Calculated properties

A B atom (bonded to 4 H, and to Si of the surface) of intact adsorbed BH3 on Si(111):H with a single H on every topmost Si atom (adsorbed at an areal density of 0.87/nm²) was studied in PBEsol ΔSCF on r2SCAN+rVV10 geometries (remark: not checked against measurements), where its shift in B 1s core ionisation energy relative to boron attached to 3 H in BH<sub>3</sub> gas equals -5.08 eV.
Zn_Al near the a-Al<sub>2</sub>O<sub>3</sub>/a-InGaZnO<sub>4</sub> interface (within a-InGaZnO<sub>4</sub>, 0.0 Å beyond interface 1, first shell of 5 O) was studied in HSE06 (remark: one site in one model; shallow levels aren't counted), where its stable charge state at the a-InGaZnO<sub>4</sub> VBM equals 1 e and its stable charge state at the CBM of amorphous InGaZnO<sub>4</sub> equals -1 e.
Within HSE06 ΔSCF on r2SCAN+rVV10 geometries, a surface Zr atom (bonded to 6 O, and to Cl of the adsorbate; 1.5 Å below the adsorbate-free surface's top heavy atom) beside intact adsorbed AlMe2Cl on hydroxylated monoclinic ZrO2(-111), with 4.5 bridging OH per nm² (coverage 0.75 per nm²) (remark: its lab check passed, but had no case like this; partly dissociated, with a bond stretched by over 18%; its calibration, in a metal, may not carry over; a bond of the surface opens; less sure for a transition metal in a compound) is found to have a Zr 3d5/2 binding energy (referenced to the vacuum level of the adsorbate-free surface, calibrated to one measured line) of 186.26 eV.
An O atom (neighbours Zn at 1.95 Å (which has 4 O), Zn at 2.07 Å (3 O), In at 2.24 Å (5 O), In at 2.30 Å (6 O); 2.66 Å from the defect) at an O vacancy with one H 2.7 Å away (charge 0; as H on metal; the missing O was bonded to 1 In and 3 Zn; the metals nearest to the vacant site are Zn at 1.9 Å, Zn at 2.0 Å, In at 2.2 Å, Zn at 2.2 Å and Zn at 3.1 Å) in a-InGaZnO (In:Ga:Zn = 5:1:6) was studied in r2SCAN (remark: a learned potential made the glass; it may ionize in a larger cell; this form is never the stable one in HSE06), where its spin-up minus spin-down s-electron count in the atomic PAW sphere equals 0.004 electrons and its p-projected spin density integrated over the atomic PAW sphere equals 0.023 electrons.
Within ωB97M-V//r2SCAN+rVV10, the etch step *W + *OH + HF(g) → *W-F + H2O(g) (HF turning OH into H2O; once the site has reacted with 1 HF) on uncovered monoclinic WO<sub>3</sub> (001) (1.08 nm² surface cell) (remark: not checked against measurements; a better way to the gas may need less; the barrier may be largely the molecule's release from another site) is found to have an overall activation barrier including product desorption (maximum energy increase from any state to a subsequent one) of 2.25 eV.
thermal ALD of CuAl2 on Al/Cu-terminated θ-CuAl2(101) from Cu(hfac)(vtms), then Al(N(CH3)2)3, then H2 (doses: 10 Pa for 2 s then 100 Pa for 10 s then 100 Pa for 10 s, with 5 s purges, hfac: hexafluoroacetylacetonate, vtms: vinyltrimethylsilane, SiC5H12) was studied in a mean-field microkinetic model on r2SCAN+rVV10//rev-vdW-DF2 (worse than guessing on published processes) (remark: this model missed its lab check; the precursor already loosens a ligand as it lands; the model has no sink for the precursor's carbon, so any that stays limits growth; saturation is unsure, as dense layers rebuild the surface; no growth of CuAl2, with solid Al2O3 favoured; that may be false, as this functional puts deposition too far uphill; the co-reactant alone keeps depositing its own metal), where its net number of Al atoms deposited per unit area per cycle at 300 °C equals 0.91 atoms/nm² and its net number of Cu atoms deposited per unit area per cycle at 300 °C equals 0.10 atoms/nm².
Within r2SCAN on r2SCAN+rVV10 geometries, HfS2 (P-3m1) with Re on 4.17% of the Hf sites (6.2×10²⁰ cm⁻³) (bulk layered crystal, periodic array of neutral dopants, at the undoped r2SCAN+rVV10 lattice, no spin-orbit coupling) (remark: not checked against measurements; other states lie between the host-like edges) is found to have a calculated change in E<sub>g</sub> with doping (host-like valence edge to host-like conduction edge) of -0.051 eV.
S on O's site next to a vacancy of Ga in β-Ga2O3 (C2/m) (on the Ga site with 4 O neighbours at a mean 1.84 Å and the O site with 3 Ga neighbours at a mean 1.91 Å, net spin 0 μB at charge -1 and 1 μB at charge -2, in a metastable form at charge -1) was studied in r2SCAN (remark: the same atoms are lower as another defect; a lower electronic state was found; one charge is never the lowest (negative U); one vibration describes it poorly; such values missed their lab check), where its Huang–Rhys S of the final charge state -1 after a vertical transition at the geometry of charge state -2 equals 23, its effective phonon energy ħΩ in charge state -1, along the -1/-2 configuration coordinate equals 60 meV and its effective phonon energy ħΩ in charge state -2, along the -1/-2 configuration coordinate equals 38 meV.
Within r2SCAN+rVV10, a C atom (in C9H24N3Ti; bonded to 3 H and N; one of 3 alike) of the adsorbed product of the step O-H* + Ti(NEtMe)4 → O-Ti(NEtMe)3* + HNEtMe on surface-hydroxylated anatase TiO<sub>2</sub>(001) (4.7 OH_t/nm²) (adsorbed at an areal density of 0.78/nm²) (remark: the real surface's full reconstruction is left out; the product may have lower forms) is found to have a shortest C–H bond length of 1.09 Å, a largest bond length d(C–H) of 1.10 Å, a bond length d(C-N) of 1.45 Å and a height above the topmost non-hydrogen atom of the adsorbate-free surface of 2.0 Å.
Within r2SCAN, solute In atoms in MoC (P-6m2) (chemical-potential range limited by precipitation of the pure elements or by vacancies forming spontaneously, without other compounds as competing phases) (remark: this method missed its lab check; this route is in doubt) is found to have an equilibrium activation energy Q for diffusion via Mo vacancies in the Mo-rich limit, measured from its lowest-energy site of 8.67 eV, an equilibrium E<sub>a</sub> for C-vacancy-assisted diffusion from the ground-state site, Mo-rich of 7.57 eV, an equilibrium E<sub>a</sub> for Mo-vacancy-assisted diffusion from the ground-state site, C-rich of 8.24 eV and an equilibrium activation energy Q for diffusion via C vacancies in the C-rich limit, measured from its lowest-energy site of 8.85 eV.
Within r2SCAN, the Ga<sub>Si</sub>-S<sub>O</sub> complex in alpha-quartz SiO<sub>2</sub> (most stable geometry for each charge state) (remark: not checked against measurements) is found to have an ε(+1/0) − E<sub>v</sub> of 1.16 eV.
Within PBE0-D3(BJ)//ωB97X-D3(BJ), the gas-phase abstraction Ti(N(CH3)2)2Cl2 + H → Ti(N(CH3)2)2Cl + HCl (remark: the same calculation in ωB97M-V missed its lab check on activation energies; a lower saddle may exist) is found to have an activation enthalpy ΔH‡ at 298 K for the doublet pathway from isolated reactants of 37.4 kJ mol⁻¹.
the aqueous SiH(OH)<sub>2</sub>-SiH<sub>3</sub> + H2O reaction assisted by H<sub>3</sub>PO<sub>4</sub> (Si–Si cleavage in a cluster model of silicon) (3 additional explicit water molecules, 1 M etchant, direct pathway without adduct formation) was studied in LC-ωPBE-D3(BJ)/SMD//B3LYP-D4 (remark: this method missed its lab check; the change with temperature is unreliable), where its log10 of the per-bond transition state theory rate in s⁻¹ at 80 °C in 1 M etchant equals -6.0 and its log10 of the per-bond transition state theory rate in s⁻¹ at 160 °C in 1 M etchant equals -4.4.
Within optB86b-vdW on r2SCAN geometries, interstitial Ga in Ti2AlC (P63/mmc) (remark: not checked against measurements) is found to have a heat of solution of Ga from bulk gallium of 0.29 eV.
A C atom (in a molecule with no bond to the surface; bonded to 3 H and C; one of 4 alike) of intact adsorbed SiH3(NiPr2) on bare Rh(111) surface (adsorbed at an areal density of 1.01/nm²) was studied in PBEsol ΔSCF on r2SCAN+rVV10 geometries (remark: its lab check passed, but had no case like this; at best metastable, as a reacted form is lower), where its BE(C 1s) relative to the Fermi edge with single-line experimental calibration equals 283.87 eV.
a single Ti atom adsorbed on Al(111) at a biaxial strain of −3% was studied in r2SCAN+rVV10 (remark: functionals disagree on its spin), where its d(ad–Al), shortest, most stable site equals 2.38 Å, its h<sub>ad</sub> at the global-minimum site (zero at the clean surface's outermost atom) equals 1.78 Å and its absolute Hirshfeld spin moment of the adatom at its most stable site equals 1.54 μ_B.
Within r2SCAN+rVV10, a surface Ru atom (bonded to O and 9 Ru, and to Mo of the adsorbate; 1.1 Å below the adsorbate-free surface's top heavy atom) beside intact adsorbed Mo(C6H6)2 on Ru(0001)-(2×2) with 0.25 ML of O in hcp sites (adsorbed at an areal density of 0.99/nm²) (remark: partly dissociated, with a bond stretched by over 18%; at best metastable, as a reacted form is lower; a bond of the surface opens) is found to have a bond length d(Ru-O) of 2.08 Å, a smallest bond length d(Ru–Ru) of 2.53 Å, a d<sub>max</sub>(Ru–Ru) of 2.93 Å and a bond length between surface Ru and adsorbate Mo of 2.59 Å.
The Sc<sub>Al</sub>-Si<sub>Al</sub> complex in wurtzite AlN (charge +1, C1 symmetry, atom: the defect's Si, with 4 N as neighbours) was studied in PBEsol at r2SCAN's lattice, where its largest wavenumber from the one-atom partial Hessian (rest of the lattice frozen) equals 563 cm-1.
Within DD-r2SCAN, N<sub>O</sub> in tetragonal rutile SnO<sub>2</sub> (M<sub>tot</sub> = 1 μ_B at q = +4, M<sub>tot</sub> = 2 μ_B at q = +3, metastable state at q = +3) (remark: it has rearranged away from the named sites; the same atoms are lower as another defect; one charge is never the lowest (negative U)) is found to have a configuration-coordinate difference ΔQ between the q = +4 and q = +3 equilibrium geometries of 3.23 amu^½ Å and a maximum atomic displacement between charge states +4 and +3 of 0.18 Å.
the reaction Mn(SiH3)(CO)4(g) + e⁻ → Mn(CO)4(g) + SiH3⁺(g) + 2e⁻ was studied in r2SCAN-D4//ωB97X-D3(BJ) (remark: not checked against measurements; a ground state's spin is unsure), where its 0 K thermochemical limit for the reaction equals 10.77 eV.
a shorted capacitor of wurtzite Al0.86B0.14N (0001) between Si-ended NiSi2(111) electrodes (8 cation planes thick, ordered alloy with zigzag chains of the rarer cation, fluorite-type NiSi2 strained to fit the film, abrupt single-domain model) was studied in PBEsol with a finer k-mesh on r2SCAN+rVV10 geometries (remark: the same calculation in HSE06 missed its lab check; the electrode is strained by up to 5.8%; an electrode reconstructed), where its electron SBH at the interface on the tail side of the polarization vector equals 1.77 eV, its electron barrier Φ<sub>e</sub> at the interface with positive bound polarization charge equals 2.38 eV, its hole SBH at the interface on the tail side of the polarization vector equals 2.73 eV and its hole Schottky barrier height with polarization pointing toward the interface equals 2.12 eV.
Within r2SCAN-D4//ωB97X-D3(BJ), the Rh(PF<sub>3</sub>)<sub>4</sub>···CH<sub>4</sub> product complex formed by gas-phase abstraction from RhH(PF<sub>3</sub>)<sub>4</sub> by CH<sub>3</sub> (doublet spin state) (remark: not checked against measurements) is found to have a H − H(separated reactants) at 298 K of -112.6 kJ mol⁻¹.
The recoil ejection of F from the surface of 1L MoS<sub>2</sub> + 2.9 F nm⁻² (outermost F atom with 1 F-Mo bond to the surface, 5.591 eV recoil along the outward surface normal, 1.40 nm² cell, 0 K, single trajectory) was studied in r2SCAN molecular dynamics, where its normal kinetic energy of the F atom at 7.44 fs equals 4.32 eV, its normal kinetic energy of the F atom at 16.35 fs equals 2.69 eV, its normal kinetic energy of the F atom at 27.52 fs equals 1.64 eV, its normal kinetic energy of the F atom at 41.04 fs equals 1.12 eV and its normal kinetic energy of the F atom at 56.3 fs equals 0.90 eV.
Within optB88-vdW//rev-vdW-DF2, OH adsorbed on Mo(110) precovered with 1.1 PhMe per nm² (surface cell area 1.75 nm²) (remark: the same calculation in rev-vdW-DF2 missed its lab check on clean surfaces) is found to have an energy of formation from H<sub>2</sub>O(g) and H<sub>2</sub>(g) of -1.40 eV.